Computed values

r2SCAN+rVV10 gives HCl(ads) on bare monoclinic-phase ZrO2(-111) (coverage 0.75 per nm², reacted: split into Cl (on Zr) and H (on O), 1 Cl-H bond opened) a net Bader charge on the adsorbate's original atoms of -0.14 e and a vacuum level shift on adsorption of 0.10 eV.
r2SCAN+rVV10 gives O2 adsorbed on bare Ti(0001) (coverage 0.84 per nm², reacted: split into 2 × O (on Ti), 1 O-O bond opened) (remark: the slab's magnetism is unchecked; the slab's magnetism is probably much exaggerated; some Bader basins are ill defined) a net Bader charge on the adsorbate's original atoms of -2.55 e.
r2SCAN+rVV10 gives ClF3/Ru(0001), clean surface (coverage 0.99 per nm², reacted: split into Cl (on Ru) and 3 × F (on Ru), 3 Cl-F bonds opened) a net Bader charge on the adsorbate's original atoms of -2.46 e and a work function change on adsorption of 0.29 eV.
r2SCAN+rVV10 predicts that XeF2/Ir(111), clean surface (coverage 0.98 per nm², reacted: split into Xe (on Ir) and 2 × F (on Ir), 2 Xe-F bonds opened) has a net Bader charge on the adsorbate's original atoms of -1.05 e and a work function change on adsorption of 0.05 eV.
r2SCAN+rVV10 gives Br2 adsorbed on bare Cu(111) (coverage 1.14 per nm², reacted: split into 2 × Br (on Cu), 1 Br-Br bond opened) a net Bader charge on the adsorbate's original atoms of -0.89 e and a work function change on adsorption of 0.03 eV.
r2SCAN+rVV10 gives F2 on an initially clean (110) surface of NiAl (coverage 1.08 per nm², reacted: split into 2 × F (on Al), 1 F-F bond opened) a net Bader charge on the adsorbate's original atoms of -1.91 e and a work function change on adsorption of 0.09 eV.
r2SCAN+rVV10 predicts that ClF3 adsorbed on a bare TiSi2 (C54) (001) slab (coverage 0.64 per nm², reacted: split into Cl (on Ti) and 3 × F (on Ti), 3 Cl-F bonds opened) (remark: the thin slab distorts; the surface is metastable, as it has a lower form) has a net Bader charge on the adsorbate's original atoms of -2.62 e and a work function change on adsorption of 1.14 eV.
r2SCAN+rVV10 gives the ClF3/cubic TaN(100) adsorption system (bare surface, distorted) (coverage 0.65 per nm², reacted: split into Cl (on Ta) and 3 × F (on Ta), 3 Cl-F bonds opened) (remark: the thin slab distorts; the surface is metastable, as it has a lower form) a net Bader charge on the adsorbate's original atoms of -2.72 e and a work function change on adsorption of 1.19 eV.
r2SCAN+rVV10 predicts that HCl on an initially clean (10-10) surface of AlN (coverage 1.08 per nm², reacted: split into Cl (on Al) and H (on N), 1 Cl-H bond opened) has a net Bader charge on the adsorbate's original atoms of -0.49 e and a vacuum level shift on adsorption of 0.57 eV.
r2SCAN+rVV10 gives F2 on hydroxylated hexagonal La2O3(0001) at 10.0 OH nm⁻² (coverage 0.83 per nm², reacted: split into 2 × F (on La), 1 F-F bond opened) (remark: one of several forms of this termination; the surface is metastable, as it has a lower form) a net Bader charge on the adsorbate's original atoms of -1.63 e and a vacuum level shift on adsorption of 0.96 eV.
r2SCAN+rVV10 gives F2/Co(0001), clean surface (coverage 1.19 per nm², reacted: split into 2 × F (on Co), 1 F-F bond opened) a net Bader charge on the adsorbate's original atoms of -1.42 e, a work function change on adsorption of 0.23 eV and a magnitude of the adsorbate's Hirshfeld spin moment of 0.22 μB.
r2SCAN+rVV10 predicts that XeF2 adsorbed on W(110)-(2×1)-O with 0.5 ML O in threefold hollows (coverage 0.88 per nm², reacted: split into Xe (unbound) and 2 × F (on W), 2 Xe-F bonds opened) has a net Bader charge on the adsorbate's original atoms of -1.42 e and a work function change on adsorption of 0.01 eV.